First-principles data

## amorphous InGaZnO4 of low density (5.24 g/cm³), Zn atom (bonded to 4 O; 3.16 Å from the defect) at interstitial H (charge -1; as H on metal; nearest metals Ga at 1.6 Å, Zn at 3.1 Å, Zn at 3.2 Å, Ga at 3.2 Å and Zn at 3.3 Å)
r2SCAN results
remark: such values missed their lab check; a learned potential made the glass; usually not the lowest form at this charge
⁶⁷Zn quadrupole coupling C_Q (eQV_zz/h): 22.7 MHz
EFG tensor asymmetry: 0.42